{"formula": "bixbyite indium oxide", "sg": "Ia-3", "case": "Er on the In site, In site with C2 symmetry, charge state +2, free-carrier scattering neglected, defect concentration 1 × 10²⁰ cm⁻³, at 300 K, within the RTA", "xc": "PBEsol (partly with r2SCAN force constants) + T-matrix and Boltzmann transport", "remark": "the same calculation in r2SCAN missed its lab check on dopants that give free carriers; the defect's scattering is probably a little low", "phonon frequency (below which 50% of the heat is carried) [THz]": 1.2, "phonon mean free path (below which 50% of the heat is carried) [nm]": 150}
{"formula": "wurtzite AlN", "sg": "P63mc", "case": "interstitial Ni, charge +1, 1 unpaired electron, no free-carrier scattering, 1e20 defects/cm³, 300 K, relaxation-time approximation", "xc": "r2SCAN + T-matrix and Boltzmann transport", "remark": "this method missed its lab check on dopants that give free carriers; the defect's scattering is probably a little low; leaves out scattering by the defect's spin or reorientation", "phonon frequency (below which 50% of the heat is carried) [THz]": 6.1, "phonon mean free path (below which 50% of the heat is carried) [nm]": 70}
{"formula": "zinc-blende InAs", "case": "Cd_In, charge -1, no free-carrier scattering, 1e20 defects/cm³, 300 K, relaxation-time approximation", "xc": "r2SCAN + T-matrix and Boltzmann transport", "remark": "this method missed its lab check on dopants that give free carriers; the defect's scattering is probably a little low; the host's gap nearly or wholly closes in this functional", "phonon frequency (below which 50% of the heat is carried) [THz]": 1.0, "phonon mean free path (below which 50% of the heat is carried) [nm]": 400}
{"formula": "wurtzite InN", "sg": "P63mc", "case": "Ta on In's site, charge +2, no free-carrier scattering, 1e20 defects/cm³, 300 K, relaxation-time approximation", "xc": "HSE06 (partly with r2SCAN force constants) + T-matrix and Boltzmann transport", "remark": "the same calculation in r2SCAN missed its lab check on dopants that give free carriers; the defect's scattering is probably a little low; from a small supercell, whose images affect the defect strongly", "phonon frequency (below which 50% of the heat is carried) [THz]": 1.8, "phonon mean free path (below which 50% of the heat is carried) [nm]": 350}